First-principles data

HSE06 on r2SCAN geometries predicts that a Zn atom (bonded to 4 O at 1.89 to 2.08 Å) in a-InGaZnO (In:Ga:Zn = 1:3:2) (no defects, quench #2) (remark: such values missed their lab check; a learned potential made the glass) has a QCC C_Q for Zn-67 of 16.2 MHz.
HISS + transition-state theory with a kT/h prefactor gives a Ga dangling bond (backed by two Sb and one O) near the interface of Al2O3 on Ga-terminated GaSb(001) (0.2 Å into the GaSb from interface 1, the upper cation-terminated (001) face of GaSb against Al2O3, total charge 0, reaction: Ga• + H2 → Ga-H + H) (remark: one path at one site in one model; the released atom ends up bonded, not free; the products have a lower arrangement; not checked against measurements) a common logarithm of the zero-point-corrected back-reaction rate in s⁻¹ at 125 °C of -1.5 and a common logarithm of the zero-point-corrected back-reaction rate in s⁻¹ at 400 °C of 4.6.
r2SCAN + Landauer transport gives Ni substituting for Ru at the Σ3 (112)[1-10] symmetric tilt grain boundary in CsCl-type RuAl (1.15 solute atoms per nm²) (remark: this method missed its lab check on pure metals' clean boundaries; the solute hardly binds there; the solute's site lies off the boundary plane; may not be converged) an excess specific resistance relative to the clean boundary of 0.071 fΩ m², a resistance–area product (RA) of 0.726 fΩ m², a mean electron reflectance of 49.7 % and a ballistic Landauer conductance per unit area of 0.6846 ×10¹⁵ S/m².
LAK on r2SCAN geometries gives a Zn atom (bonded to 4 O; 3.48 Å from the defect) at an O vacancy holding one H (charge -1; as H on metal; the missing O was bonded to 3 Ga; nearest metals Ga at 1.5 Å, Ga at 1.7 Å, Ga at 2.1 Å, Ga at 3.2 Å and Ga at 3.4 Å) in a-Ga-Zn-O (cation ratio Ga:Zn = 5:1) (remark: such values missed their lab check; a learned potential made the glass; metals trap two of the electrons, and in HSE06 such forms are almost never as stable as charge +1) a QCC C_Q for Zn-67 of 18.6 MHz.
r2SCAN with HSE06 band edges gives a Se atom occupying an O lattice site in alpha-quartz SiO2 (P3221) (remark: a charge may not be stable; the carriers may be the host's own) a q_max (stable charge states) of 2 e and a lowest thermodynamically stable charge state of -2 e.
ωB97M-V/SMD//B3LYP-D4 gives the second transition state in the aqueous cleavage of the Ge-N bond of Ge(OH)3-NH2 (a cluster model of the oxidised surface of a nitride of Ge) by H2O2 (keeping its O-O bond) (3 further explicit waters, etchant at 1 mol/L, associative path; at this point: Ge-O forms) a WBI(Ge–N_leaving) of 0.51, an IAO charge on the central Ge atom of 1.70 e, an IAO atomic charge on the departing N atom of -0.75 e and a bond order (Wiberg) of the nascent Ge–O bond of 0.05.
HSE06-D3(BJ)//r2SCAN+rVV10 predicts that the reaction Ge2H6(g) → GeH3* + GeH3* (dissociative adsorption; the two halves go to facing atoms of two dimer rows) at whichever two nearby dimer atoms give the lowest path (bare Si and bare Si) on biaxially strained (−1.5%) clean Si(001)-(2×1) (A = 2.29 nm² per surface cell) (remark: r2SCAN+rVV10 missed its lab check on barriers; a state with two lone dangling bonds may have a lower, spin-polarized form) has an energy barrier measured from the adsorbed state of 0.55 eV, an apparent barrier referenced to separated reactants of -0.32 eV and a reverse barrier height Eb,rev of 1.96 eV.
r²SCAN gives wurtzite Al0.75Sc0.25N with substitutional Si (4.17% of cations) and substitutional C (4.17% of anions) (fully relaxed, single Al34Sc12Si2C2N46 SQS, single domain) (remark: not checked against measurements) an elastic stiffness constant C11 of 332 GPa, an elastic stiffness constant C12 of 148 GPa, an elastic stiffness constant C13 of 126 GPa, an elastic stiffness constant C33 of 244 GPa and an elastic stiffness constant C44 of 108 GPa.
PBE0-D3(BJ)/SMD//B3LYP-D4 predicts that the wet-etch step in which HCl in water breaks the Ge-O bond of Ge(OH)3-OSi(OH)3 (cluster model of the oxide formed on SiGe) (3 additional explicit water molecules, 1 M preassociated etchant, associative pathway) (remark: this method missed its lab check) has a ΔG(separated reactants → product complex) at 25 °C of 8.1 kJ mol⁻¹.
HSE06 on r2SCAN geometries predicts that hexagonal SiC (4H, P6₃mc) with 1.0×10²¹ Sn atoms/cm³ occupying 2.08% of the C positions (periodic supercell, dopant charge state q = 0, h site next to 4 Si, undoped r2SCAN cell parameters, site point group 3m, SOC not included) (remark: not checked against measurements) has a calculated band gap Eg of the undoped host of 3.136 eV.
r²SCAN predicts that an Pb atom dissolved interstitially in amorphous InGaZnO4 (EF − E_VBM = Eg/2) (remark: not checked against measurements; a learned potential made the glass) has an equilibrium charge state of 2 e.
HSE predicts that Gd,Ti-codoped polar orthorhombic (Pca2_1) HfO2 with Gd on 6.25% and Ti on 3.12% of the cation sites and compensating vacancies on 1.56% of the O sites (0 GPa, Hf29Gd2TiO63 quasirandom supercell, single configuration, single domain, 1-axis on the long axis, 3-axis on the polarization vector as defined from cubic fluorite) (remark: not checked against measurements) has an elastic stiffness constant C44 of 87 GPa, an elastic stiffness constant C55 of 64 GPa and an elastic stiffness constant C66 of 117 GPa.
r2SCAN-D4//ωB97X-D3(BJ) gives the gas-phase oxidative addition of N2H4 to RhCl(CO) to form Rh(NH2)2Cl(CO) (remark: the same calculation in ωB97M-V missed its lab check on activation energies; spin-contaminated; a far lower saddle may exist) an enthalpic barrier at 298 K from infinitely separated reactants along the singlet reaction path of 11.0 kJ mol⁻¹.
r2SCAN-D4//ωB97X-D3(BJ) gives the gas-phase ion-pair formation e⁻ + Mo(MeCp)(CO)2 → Mo(CO)2⁺ + MeCp⁻ + e⁻ (remark: not checked against measurements) a thermochemical threshold at 0 K of 9.98 eV.
r2SCAN+rVV10 predicts that WS2 (3 layers, stacked AbA BcB CaC) (anion positions in capital letters, lowest atomic plane first) (remark: not checked against measurements) has a zone-center VBM energy with the top-side vacuum level set to zero of -5.448 eV, a layer-resolved VBM weight (layer 1, numbered bottom to top) of 16 %, a layer-resolved VBM weight (layer 2, numbered bottom to top) of 57 %, a layer-resolved VBM weight (layer 3, numbered bottom to top) of 27 %, a conduction band edge at K with respect to the vacuum level above the slab of -4.096 eV and a layer 1 character of the conduction-band minimum (bottom layer = 1) of 100 %.
PBEsol on r2SCAN+rVV10 geometries gives w-Al0.417In0.583N with a 180° domain wall on (10-10) (IDB* zigzag inversion boundary, a single random decoration of 216 lattice sites) (remark: not checked against measurements; the path didn't fully converge) a mean ΔEDW,mig (flat wall, single step) of 478 mJ/m².